Computed values

According to r²SCAN, Ruddlesden–Popper Ti$_{2}$Sr$_{3}$O$_{7}$ has a polaron-renormalised hole mass of 6.3 m_e.
At the r²SCAN level, In$_{2}$IrZr (Cmcm, no. 63) shows a magnitude of C$_{Q}$(Ir) of 364 MHz and a highest zero-field quadrupole resonance frequency of the Ir nuclei of 182 MHz.
According to GW (G0W0@r²SCAN), La2MgZrO6 (P21/c) has a calculated E$_{g}$^dir of 6.55 eV, a calculated band-gap energy (incl. SOC) of 6.55 eV and a calculated lowest direct energy gap with spin–orbit effects of 6.55 eV.
At the r²SCAN level, 2H-NiAgO$_{2}$ (P6$_{3}$/mmc, no. 194) shows a spin-wave exchange stiffness D of 753 meV Å² and an exchange stiffness coefficient of 6.6 pJ/m.
According to r²SCAN, Nb$_{2}$Ba$_{4}$TeO$_{12}$ (R3m, no. 160) has an rms vibrational amplitude of oxygen in the c direction at 298 K of 0.088 angstrom and a 298 K rms displacement ⟨u_⊥c²⟩^(1/2) of oxygen atoms of 0.093 angstrom.
According to r²SCAN with HSE06 band edges, Ba on the Na site in BaNaP$_{3}$O$_{9}$ (P2$_{1}$2$_{1}$2$_{1}$, no. 19) (at the defect's most favorable μ limit) has a defect formation energy at the valence band maximum (q = +1) of -2.94 eV, a defect formation energy at the valence band maximum (q = 0) of 2.76 eV and a defect formation energy at the valence band maximum (q = -1) of 7.53 eV.
At the r²SCAN with HSE06 band edges level, an Al-on-Si substitution in Ca$_{5}$Si$_{2}$O$_{11}$C (P2$_{1}$/c, no. 14) (Wyckoff 4e, fractional coordinates (0.44, 0.22, 0.37), defect formation energy minimized over allowed chemical potentials) (remark: further charges may be stable) shows a formation energy with the Fermi level at midgap of -0.49 eV.
According to HSE06 + SOC, CB electrons in BiSb$_{3}$S$_{6}$ (P2$_{1}$/m, no. 11) has a thermoelectric power (TEP) at 300 K with doping of 1e+21 per cubic centimetre of -21 uV/K.
At the r²SCAN with HSE06 band edges level, an In self-interstitial in thortveitite-type In$_{2}$Si$_{2}$O$_{7}$ (at the defect's most favorable μ limit) (remark: further charges may be stable) shows a formation energy with the Fermi level at midgap of 1.24 eV.
According to r²SCAN, Ga$_{2}$Ir$_{2}$Ca$_{3}$ (Pbcm, no. 57) has a principal EFG component V$_{zz}$ at the Ir site of -27.5 ×10²¹ V/m², an EFG asymmetry (Ir) of 0.83, a magnitude of C$_{Q}$(Ir) of 543 MHz and a highest zero-field quadrupole resonance frequency of the Ir nuclei of 302 MHz.
At the r²SCAN+rVV10 shifted to the HSE06 gap level, Cr$_{2}$S$_{2}$BrCl (Pmm2, no. 25) shows an optical absorption coefficient for vertical transitions at a wavelength of 589 nm of 8.1 per μm.
According to r²SCAN + SOC, SnMnAg$_{2}$S$_{4}$ (I$\bar{4}$2m, no. 121) has an orbital moment μ$_{L}$ of Mn with magnetisation parallel to [014] of 0.004 μB and an orbital moment of Mn for a-axis magnetisation of 0.003 μB.
According to r²SCAN, the 197Au Mössbauer spectrum of CuAg2Au (P4/nmm) has a QS(Au) of 0.11 mm/s.
According to HSE06 + SOC, Sn$_{2}$PtFeNb$_{2}$ (I$\bar{4}$2d, no. 122) has a Seebeck coefficient α at 600 K without doping of -524 uV/K and a Seebeck coefficient α at 900 K without doping of -289 uV/K.
At the r²SCAN level, Ra3Yb2O5Te (P4/mmm) shows a per-atom electron population of the occupied Yb(5d) states of 1.5, an occupied Yb 5d band center relative to the valence band maximum of -3.47 eV, a per-atom electron population of the occupied Yb(4f) states of 13.1, an occupied Yb 4f band center relative to the valence band maximum of -1.98 eV, a per-atom electron population of the occupied O(2p) states of 5.1 and an occupied O 2p band center relative to the valence band maximum of -2.61 eV.
According to HSE06, Pu$_{2}$CsCl$_{8}$ (P4/mmm, no. 123) has a calculated energy gap of 0.78 eV.